harmonic transition-state theory on r²SCAN+rVV10//rev-vdW-DF2 gives the reaction CCCCHO* + O* → CCCCO* + OH* on the Ru(101̄1) surface (remark: the same calculation in rev-vdW-DF2 missed its lab check on barriers) a log10 of the forward rate constant in site⁻¹ s⁻¹ at 200 °C and unit coverages of -7.3, a log10 of the forward rate constant in site⁻¹ s⁻¹ at 300 °C and unit coverages of -3.6, a log10 of the forward rate constant in site⁻¹ s⁻¹ at 400 °C and unit coverages of -0.9 and a lg(k_rev/s⁻¹) at 300 °C, site-normalised, unit coverages of 1.5. harmonic transition-state theory on r²SCAN+rVV10//rev-vdW-DF2 gives the reaction Si2* → 2 Si* on Si-terminated NiSi2(111) (remark: the same calculation in rev-vdW-DF2 missed its lab check on barriers; an adsorbate's atoms are at most weakly bonded to each other) a log10 kf(200 °C) in s⁻¹ of 11.8, a log10 kf(300 °C) in s⁻¹ of 11.9 and a log10 kf(400 °C) in s⁻¹ of 12.0. harmonic transition-state theory on optB88-vdW//rev-vdW-DF2 gives the reaction CH₃C(CH₃)O* + O* → CH₃C(CH₂)O* + OH* on the Cu(111) surface (remark: the same calculation in rev-vdW-DF2 missed its lab check on barriers; a lower minimum lies just before the saddle) a log10 of the forward rate constant in site⁻¹ s⁻¹ at 200 °C and unit coverages of 11.5, a log10 of the forward rate constant in site⁻¹ s⁻¹ at 300 °C and unit coverages of 11.5 and a log10 of the forward rate constant in site⁻¹ s⁻¹ at 400 °C and unit coverages of 11.5. harmonic transition-state theory on rev-vdW-DF2 predicts that NH* → H* + N* on Si-terminated CoSi₂(111) (remark: this method missed its lab check on barriers) has a log10 kf(200 °C) in s⁻¹ of -3.4, a log10 kf(300 °C) in s⁻¹ of -0.5 and a log10 kf(400 °C) in s⁻¹ of 1.6. harmonic transition-state theory on r²SCAN+rVV10//rev-vdW-DF2 gives the reaction Ir(acac)3* + O* → Ir(acac)2* + CH3C(O)2CHC(CH3)O* on Ir(111) (acac: acetylacetonate) (remark: the same calculation in rev-vdW-DF2 missed its lab check on barriers; the path may rise further; the barrier may be far too high, as the path may not begin at the reactant's lowest pose; only an estimate, as no saddle converged) a log10 of the forward rate constant in site⁻¹ s⁻¹ at 200 °C and unit coverages of -9.0, a log10 of the forward rate constant in site⁻¹ s⁻¹ at 300 °C and unit coverages of -5.1, a log10 of the forward rate constant in site⁻¹ s⁻¹ at 400 °C and unit coverages of -2.4 and a lg(k_rev/s⁻¹) at 300 °C, site-normalised, unit coverages of -13.5. harmonic transition-state theory on rev-vdW-DF2 predicts that the Rh(111) surface reaction H* + ZnCl* → HCl* + Zn* (remark: this method missed its lab check on barriers; no saddle, and the path may rise further) has a log10 of the forward rate constant in site⁻¹ s⁻¹ at 200 °C and unit coverages of 0.0, a log10 of the forward rate constant in site⁻¹ s⁻¹ at 300 °C and unit coverages of 2.4, a log10 of the forward rate constant in site⁻¹ s⁻¹ at 400 °C and unit coverages of 4.1 and a lg(k_rev/s⁻¹) at 300 °C, site-normalised, unit coverages of 12.7. harmonic transition-state theory on RPBE//rev-vdW-DF2 predicts that the formation of CH₂* and NH* from CH₂NH* on the Mo/N-terminated (001) facet of β-phase Mo₂N has a log10 kf(200 °C) in s⁻¹ of -2.4, a log10 kf(300 °C) in s⁻¹ of 0.4, a log10 kf(400 °C) in s⁻¹ of 2.4, a lg(k_rev/s⁻¹) at 300 °C, site-normalised, unit coverages of -3.4 and a log₁₀ of the surface reaction probability per collision from the gas phase at 300 °C of -4.5. harmonic transition-state theory on optB88-vdW//rev-vdW-DF2 gives the reaction CH2C(O)CHC(C)O* → CH2C(O)CHCC* + O* on Co(0001) (remark: the same calculation in rev-vdW-DF2 missed its lab check on barriers) a log10 kf(200 °C) in s⁻¹ of 3.4, a log10 kf(300 °C) in s⁻¹ of 5.2, a log10 kf(400 °C) in s⁻¹ of 6.4 and a lg(k_rev/s⁻¹) at 300 °C, site-normalised, unit coverages of -1.0. harmonic transition-state theory on RPBE//rev-vdW-DF2 predicts that the reaction AlH(N(CH3)3)* → Al(N(CH3)3)* + H* on Al/Ir-terminated IrAl(110) (remark: a bond is so stretched that an adsorbate may be little more than its pieces) has a log10 kf(200 °C) in s⁻¹ of 13.0, a log10 kf(300 °C) in s⁻¹ of 13.1 and a log10 kf(400 °C) in s⁻¹ of 13.1. harmonic transition-state theory on r²SCAN+rVV10//rev-vdW-DF2 predicts that the surface reaction CH₃_ads → CH₂_ads + H_ads on single-crystal Mo(321) (remark: the same calculation in rev-vdW-DF2 missed its lab check on barriers) has a log10 kf(200 °C) in s⁻¹ of 6.0, a log10 kf(300 °C) in s⁻¹ of 7.1, a log10 kf(400 °C) in s⁻¹ of 8.0 and a lg(k_rev/s⁻¹) at 300 °C, site-normalised, unit coverages of 4.8. harmonic transition-state theory on rev-vdW-DF2 gives the adsorbed-state dissociation Ni(CH₃CH(CH₃)NCHCHNC(CH₃)CH₃)* → Ni* + CH₃CH(CH₃)NCHCHNC(CH₃)CH₃* on NiAl(110) terminated by both Al and Ni (remark: this method missed its lab check on barriers; an earlier saddle may be higher; the saddle is mainly another motion than the bond's breaking) a log10 kf(200 °C) in s⁻¹ of 5.6, a log10 kf(300 °C) in s⁻¹ of 6.6, a log10 kf(400 °C) in s⁻¹ of 7.3 and a lg(k_rev/s⁻¹) at 300 °C, site-normalised, unit coverages of 9.6. harmonic transition-state theory on r²SCAN+rVV10//rev-vdW-DF2 gives the SiF₂N(CH₃)₂* ⟶ SiFN(CH₃)₂* + F* dissociation on the mixed Ru/Si-terminated (110) facet of RuSi (CsCl type) (remark: the same calculation in rev-vdW-DF2 missed its lab check on barriers) a log10 kf(200 °C) in s⁻¹ of 2.2, a log10 kf(300 °C) in s⁻¹ of 4.3, a log10 kf(400 °C) in s⁻¹ of 5.7 and a lg(k_rev/s⁻¹) at 300 °C, site-normalised, unit coverages of 12.1.